DFT results

With r2SCAN, we obtain for PdSi (space group No. 62) (MnP-type structure, axes b < a < c, in tension along [100], other stresses relaxed) a volume change at 1% tensile strain of 0.3 %, a volume change at 2.5% tensile strain of 0.7 %, a volume change at 5% tensile strain of 1.1 %, a volume change at 7.5% tensile strain of 1.6 %, a volume change at 10% tensile strain of 1.8 % and a volume change at 12.5% tensile strain of 2.1 %.

Calculations on Pd2Si (space group P-62m) (Fe2P-type structure, in shear on (01-10) along [0001], other stresses relaxed) with r2SCAN yield a relative volume change at 1.4% shear strain of 0.0 %, a relative volume change at 3.5% shear strain of 0.1 % and a relative volume change at 7% shear strain of 0.4 %.

With r2SCAN, we obtain for AlP (space group No. 216) (in shear on (111) along [11-2], other stresses relaxed) a relative volume change at 21% shear strain of -1.6 %, a relative volume change at 24.5% shear strain of -2.3 %, a relative volume change at 28% shear strain of -3.0 %, a relative volume change at 31.5% shear strain of -3.8 %, a relative volume change at 35% shear strain of -4.7 % and a relative volume change at 38.5% shear strain of -5.8 %.

Calculations on NaCl (space group Fm-3m) (in tension along [110], other stresses relaxed) with r2SCAN (remark: past the first instability in r2SCAN) yield a volume change at 22.5% tensile strain of 13.0 %, a volume change at 25% tensile strain of 14.8 %, a volume change at 25.6% tensile strain of 15.4 %, a volume change at 26.2% tensile strain of 15.9 %, a volume change at 27.5% tensile strain of 16.9 % and a volume change at 28.1% tensile strain of 17.4 %.

With r2SCAN, we obtain for Ru (space group No. 225) (under a constant hydrostatic pressure of 4 GPa, in tension along [111], other stresses relaxed, stress and strain counted from the hydrostatic state) a volume change at 1% tensile strain of 0.6 % and a volume change at 2.5% tensile strain of 1.6 %.

With r2SCAN, we obtain for ScN (space group No. 225) (in shear on (111) along [11-2], other stresses relaxed) (remark: past the first instability in r2SCAN) a relative volume change at 10.5% shear strain of 1.3 %, a relative volume change at 14% shear strain of 2.3 %, a relative volume change at 17.5% shear strain of 3.5 %, a relative volume change at 21% shear strain of 5.1 %, a relative volume change at 24.5% shear strain of 6.8 % and a relative volume change at 28% shear strain of 8.8 %.

With PBEsol, we obtain for Ni (space group No. 225) (in tension along [100], other stresses relaxed) a volume change at 1% tensile strain of 0.3 %, a volume change at 2.5% tensile strain of 0.8 %, a volume change at 5% tensile strain of 1.7 %, a volume change at 7.5% tensile strain of 2.7 %, a volume change at 10% tensile strain of 3.9 % and a volume change at 12.5% tensile strain of 5.1 %.

Calculations on CeO2 (space group Fm-3m) (fluorite-type structure, in tension along [100], other stresses relaxed) with r2SCAN (remark: run without spin, though a magnetic state lies lower at the highest stress; past the first instability in r2SCAN) yield a volume change at 52.5% tensile strain of 45.8 %, a volume change at 55% tensile strain of 48.5 % and a volume change at 57.5% tensile strain of 51.3 %.

Calculations on TaAl3 (space group No. 139) (D022 structure, in hydrostatic tension) with r2SCAN yield an engineering volume strain ε_V at a direction-averaged linear strain of 12% of 40.5 %, an engineering volume strain ε_V at a direction-averaged linear strain of 14% of 48.1 %, an engineering volume strain ε_V at a direction-averaged linear strain of 16% of 56.1 %, an engineering volume strain ε_V at a direction-averaged linear strain of 18% of 64.3 % and an engineering volume strain ε_V at a direction-averaged linear strain of 20% of 72.7 %.

Calculations on HfN (space group No. 225) (in tension along [110], other stresses relaxed) with r2SCAN (remark: past the first instability in r2SCAN) yield a volume change at 20% tensile strain of 10.0 %, a volume change at 22.5% tensile strain of 11.6 %, a volume change at 25% tensile strain of 12.9 %, a volume change at 27.5% tensile strain of 14.4 %, a volume change at 30% tensile strain of 16.1 % and a volume change at 32.5% tensile strain of 18.0 %.

Calculations on Rh (space group No. 225) (under a constant hydrostatic pressure of 4 GPa, in tension along [111], other stresses relaxed, stress and strain counted from the hydrostatic state) with r2SCAN (remark: run without spin, though a magnetic state lies lower at the highest stress; past the first instability in r2SCAN) yield a volume change at 25% tensile strain of 16.8 % and a volume change at 27.5% tensile strain of 18.5 %.

Calculations on VN (space group No. 225) (in tension along [111], other stresses relaxed) with r2SCAN (remark: in r2SCAN the structure is unstable, or nearly so, even before it's strained) yield a volume change at 45% tensile strain of 20.5 %, a volume change at 47.5% tensile strain of 21.7 %, a volume change at 50% tensile strain of 23.2 %, a volume change at 52.5% tensile strain of 24.7 %, a volume change at 55% tensile strain of 26.2 % and a volume change at 57.5% tensile strain of 27.6 %.

Calculations on TiAl3 (space group No. 139) (D022 structure, in tension along [001], other stresses relaxed) with r2SCAN yield a volume change at 1% tensile strain of 0.7 %, a volume change at 2.5% tensile strain of 1.8 %, a volume change at 5% tensile strain of 3.7 %, a volume change at 7.5% tensile strain of 5.7 %, a volume change at 10% tensile strain of 7.8 % and a volume change at 12.5% tensile strain of 9.9 %.

Calculations on WS2 (space group No. 194) (2H polytype, in shear on (0001) along [2-1-10], other stresses relaxed) with r2SCAN+rVV10 yield a relative volume change at 1.4% shear strain of 0.0 %, a relative volume change at 3.5% shear strain of 0.3 %, a relative volume change at 5.2% shear strain of 0.6 %, a relative volume change at 6.1% shear strain of 0.8 %, a relative volume change at 7% shear strain of 1.0 % and a relative volume change at 7.9% shear strain of 1.2 %.

With r2SCAN, we obtain for NbN (space group No. 225) (in shear on (111) along [-1-12], other stresses relaxed) (remark: in r2SCAN the structure is unstable, or nearly so, even before it's strained) a relative volume change at 21% shear strain of 1.8 %, a relative volume change at 24.5% shear strain of 2.2 %, a relative volume change at 28% shear strain of 2.9 %, a relative volume change at 29.9% shear strain of 3.4 %, a relative volume change at 31.5% shear strain of 3.8 % and a relative volume change at 33.2% shear strain of 4.5 %.

Calculations on GaN (space group F-43m) (in shear on (111) along [1-10], other stresses relaxed) with r2SCAN yield a relative volume change at 21% shear strain of -1.6 %, a relative volume change at 24.5% shear strain of -2.2 %, a relative volume change at 28% shear strain of -3.0 %, a relative volume change at 31.5% shear strain of -3.8 %, a relative volume change at 35% shear strain of -4.6 % and a relative volume change at 36.5% shear strain of -5.0 %.